Te2Se in No. 160, freestanding sheet, 1-layer slab by r2SCAN+D3(BJ) -> calculated electronic band gap 0.9 eV